Computed values

rhombohedral Ba<sub>3</sub>Sc<sub>4</sub>O<sub>9</sub> in R-3; DFT-PBEsol (remark: doubtful); hole mass (harmonic mean over directions): 1.425 m_e
cubic LiHfRhPb in F-43m; TM; hole mass (harmonic mean over directions): 0.566 m_e